DFT results

- In3NiSn (Cm): LDA density of states N(E) averaged over approximately E_F ± 0.2 eV 0.481 states/eV per atom
- CHf2N2Ti (I4/mmm): r2SCAN density of states N(E) averaged over approximately E_F ± 0.2 eV 0.260 states/eV per atom
- alpha-Ti (P63/mmc), under uniaxial strain of +1.5% in the [0001] direction: LDA density of states N(E) averaged over approximately E_F ± 0.2 eV 1.070 states/eV per atom, mean Fermi speed 2.754 10⁵ m/s, elastic strain energy 1.615 meV per atom, uniaxial tensile stress (negative in compression) 1.962 GPa
- Co2CuFe (P4/mmm), keeping the FeCo2Pd lattice: PBE density of states N(E) averaged over approximately E_F ± 0.2 eV 0.770 states/eV per atom, mean Fermi speed 3.341 10⁵ m/s, spin polarization near E_F -55.73 %, largest atomic spin magnetic moment 2.783 Bohr magnetons
- AuFePd6 (P4/mmm): LDA density of states N(E) averaged over approximately E_F ± 0.2 eV 1.062 states/eV per atom, spin polarization near E_F -28.19 %, largest atomic spin magnetic moment 3.204 Bohr magnetons
- CGeSn2 (P-4m2): PBEsol density of states N(E) averaged over approximately E_F ± 0.2 eV 0.183 states/eV per atom, mean Fermi speed 3.887 10⁵ m/s
- InLa2 (P63/mmc), (0001)-plane biaxial strain: +2%: r2SCAN density of states N(E) averaged over approximately E_F ± 0.2 eV 1.402 states/eV per atom, elastic strain energy 7.414 meV per atom, average of the two in-plane principal stresses (tension taken as positive) 1.751 GPa
- Fe (Fm-3m): LDA (remark: doubtful) density of states N(E) averaged over approximately E_F ± 0.2 eV 1.564 states/eV per atom, mean Fermi speed 3.877 10⁵ m/s, arithmetic mean of the Voigt and Reuss shear moduli 207.2 GPa, modulus of elasticity (Hill average) 519.2 GPa, stiffness matrix element C11 517.1 GPa, stiffness matrix element C12 267.5 GPa [lab value: Fe (Im-3m): shear modulus 80 GPa (99.9+% purity); Fe (α, Im-3m): Young's modulus 210 GPa (293 K)]